{"compound": "F8GdLi2Sm", "space_group": "I-4, tetragonal", "method": "r2SCAN", "formation energy [eV/atom]": -4.0}
{"compound": "AgCl8H2Pt", "space_group": "C2/m, monoclinic", "method": "r2SCAN+rVV10", "formation energy [eV/atom]": -0.6}
{"compound": "Ag6Cl12Rh", "space_group": "R-3, rhombohedral", "method": "r2SCAN+rVV10", "formation energy [eV/atom]": -0.7}
{"compound": "AlCaCu2S4", "space_group": "I-42m, tetragonal", "method": "r2SCAN", "formation energy [eV/atom]": -1.1}